Computed values

Task: estimate the optB88-vdW result for a neutral Ru vacancy (next to 4 Pt and 8 Ru) in Ru3Pt5 (C2/m) (24-atom cell, Ru-rich) (remark: doubtful: it includes the strain energy of another functional's geometry).
Answer: formation energy 1.6 eV

Q: What does PBE0@PBE give for a sheet of BiSb3Se2Te4 (Cm) (2 layers)?
A: The calculated smallest direct gap is 1.136 eV.

Q: What does PET-OMAD-S (machine-learned potential) give for HfTi3N4 (Pm-3m)?
A: The energy of mixing from HfN and TiN in the Fm-3m structure is 27.66 meV/atom.

Task: estimate the MS2 result for a sheet of GaSBr (Pmmn, no. 59) (2-layer-thick film).
Answer: ionization potential 6.7 eV

Task: estimate the HSE06@PBE result for a (110) film of cadmium monosulfide (~15 Å thick, outermost S replaced by Se).
Answer: electron affinity 4.3 eV

Task: estimate the PBE result for Al4WTi (Amm2, no. 38).
Answer: density of states within about 0.4 eV of the Fermi level 0.578 states/eV per atom, shear modulus (Hill average) 61.76 GPa and Young's modulus (Hill average) 160.1 GPa

Q: What does PBEsol give for the (10-10) surface plane of Hg3Cd3S3TeSe2 (P31m, no. 157) (19.3 Å thick film)?
A: The surface energy is 0.2 J/m².

Q: What does PBE give for CuAgMg2As2 (P-4m2, no. 115)?
A: The volume is 18 Å³ per atom.

Q: What does MACE-MPA-0 (machine-learned potential) give for a neutral scandium vacancy defect (VSc) (site 1 of 3) in InScN2 (Pmm2, no. 25) (24-atom cell, μi = μi(pure element))?
A: The formation energy is 6.8 eV.

Q: What does PET-OMat-S+D3(BJ) (machine-learned potential) give for GaInAlB3N3P3 (P3, no. 143)?
A: The formation energy is -0.5 eV per atom.

Q: What does HSE03 give for the (010) surface plane of AlSc4N5 (Immm, no. 71) (4.4 Å thick film)?
A: The calculated band gap is 1.7 eV.

Q: What does LDA give for a sheet of WSSe (R3m, no. 160) (1 monolayer)?
A: The formation energy is -0.8 eV per atom.

Task: estimate the revPBE result for a fluorine dopant on an oxygen site (FO) (4-fold site) in A-lanthanum sesquioxide (1 out of 18) (remark: doubtful: it includes the strain energy of another functional's geometry).
Answer: substitution energy 0.9 eV

Task: estimate the rSCAN result for the (11-20) surface plane of Al5P2As3 (R3m, no. 160) (6.0 Å thick film).
Answer: electron affinity 5.1 eV

Q: What does PBEsol give for the (010) surface plane of NiPtGe2 (Pmc21, no. 26) (11.9 Å thick film)?
A: The mean distance to the nearest neighbour is 2.392 Å, the distance between the film's outermost nuclei is 10.49 Å and the shortest distance between two atoms is 2.361 Å.

Q: What does PBEsol give for the (110) surface plane of rocksalt yttrium monoantimonide (Fm-3m, no. 225) (10.8 Å thick film)?
A: The mean distance to the nearest neighbour is 3.013 Å, the distance between the film's outermost nuclei is 9.037 Å and the shortest distance between two atoms is 2.939 Å.

Q: What does PET-OMat-S (machine-learned potential) give for the (100) surface plane of TaScB2 (Pmn21, no. 31) (9.4 Å thick film)?
A: The surface energy is 2.6 J/m².

Q: What does LDA give for a sheet of Janus PtSSe (4-layer-thick film) (remark: doubtful)?
A: The density of states within about 0.2 eV of the Fermi level is 0.173 states/eV per atom.

Task: estimate the r²SCAN result for In8O11N (P1) (far pair).
Answer: lattice constant a 7.904 Å, lattice constant b 7.914 Å, lattice constant c 7.975 Å and shortest distance between the two N atoms 4.292 Å

Task: estimate the PBE0@PBE result for the (001) surface plane of rocksalt magnesium monoxide (12.6 Å thick film).
Answer: calculated band gap 5.9 eV
Experimentally, bulk MgO (rock-salt, Fm-3m) has a band gap of 8.0 eV (approximate value).

Q: What does PBEsol give for the (001) surface plane of CoRh (C2/m, no. 12) (15.8 Å thick film)?
A: The mean distance to the nearest neighbour is 2.509 Å, the distance between the film's outermost nuclei is 14.12 Å and the shortest distance between two atoms is 2.453 Å.

Q: What does PBEsol give for the (001) surface plane of platinum diarsenide (C2/m, no. 12) (5.5 Å thick film)?
A: The work function is 4.6 eV.

Q: What does PBE give for the (001) surface plane of orthorhombic-II hafnium(IV) oxide (9.8 Å thick film)?
A: The surface energy is 0.8 J/m².

Q: What does PBEsol give for a lead dopant on a zirconium site (PbZr) in Zr2HfN3 (P-3m1, no. 164) (1 out of 8)?
A: The substitution energy is 7.0 eV.

Q: What does HSE06@PBE give for Al2GaAs3 (Imm2, no. 44)?
A: The calculated band gap is 1.9 eV.

Q: What does PBEsol give for a neutral nitrogen vacancy defect (VN) in CsNC (Amm2, no. 38) (36 atoms per supercell)?
A: The net spin moment of the cell is 3 μB.

Task: estimate the PBEsol result for CsRbBi2F8 (P2/m).
Answer: shear modulus (Hill average) 20.46 GPa, Young's modulus (Hill average) 53.68 GPa and highest zone-centre vibration of the computed cell 421.5 cm⁻¹

Q: What does PBE+D3(BJ) give for an arsenic dopant on a selenium site (AsSe) in SnTiS3Se (P3m1, no. 156) (1 out of 4)?
A: The substitution energy is 1.6 eV.

Q: What does PBEsol give for the (10-11) surface plane of Pd2Pt3 (R-3m, no. 166) (4.8 Å thick film)?
A: The work function is 5.6 eV.

Task: estimate the PBEsol result for In4CuAg (I422, no. 97).
Answer: bulk modulus 71 GPa

Task: estimate the PET-OMAD-S (machine-learned potential) result for the (110) surface plane of Au2NaK (P4/mmm, no. 123) (10.7 Å thick film).
Answer: surface energy 0.2 J/m²

Task: estimate the LDA result for a cadmium dopant on a scandium site (CdSc) in ScTlS2 (P63/mmc, no. 194) (+1% biaxial strain in the (0001) plane, 1/8 doping) (remark: doubtful: it includes the strain energy of another functional's geometry).
Answer: substitution energy 4.8 eV